* orthorhombic GeSc2Se2Te2 (Imm2, orthorhombic), (010) surface plane, 8.5 Å thick film: PW91 (remark: doubtful: it includes the strain energy of another functional's geometry) surface energy 0.24 J/m²
* rhombohedral CHfNZr (R3m, rhombohedral), (11-20) surface plane, 6.5 Å thick film: SevenNet-0 (machine-learned potential) surface energy 2.52 J/m²
* rhombohedral MgO2Pd (R-3m, rhombohedral), (10-10) surface plane, 3.5 Å thick film: SevenNet-0 (machine-learned potential) surface energy 0.81 J/m²
* alpha-ClCs, (110) surface plane, 14.1 Å thick film: SCAN (remark: doubtful: it includes the strain energy of another functional's geometry) surface energy 0.20 J/m²
* Na2HCl (R-3m), (11-20) surface, 7.4 Å film: DFT (PBEsol) surface energy 0.32 J/m²
* orthorhombic GeSi3Ti2 (C222_1, orthorhombic), (110) surface plane, 11.9 Å thick film: DFT (PBE) (remark: doubtful: it includes the strain energy of another functional's geometry) surface energy 1.63 J/m²
* tetragonal PbSnTe2 (P4/mmm, tetragonal), (110) surface plane, 9.5 Å thick film: r2SCAN meta-GGA surface energy 0.25 J/m²
* tetragonal AlCoRu (I4mm, tetragonal), (100) surface plane, 7.1 Å thick film: MACE-MPA-0 (machine-learned potential) surface energy 2.44 J/m²